HfTaN2 (P-6m2)
functional: rVV10
remark: doubtful
mean Fermi speed: 4.773 10⁵ m/s